Computed values

Ni4Mn3Cu in Fmm2 / PET-OMat-S (machine-learned potential) / θ_D from elastic constants: 394.8 K
Sc₂In₂GaN₅ in C2/m / PBEsol / θ_D from elastic constants: 614.8 K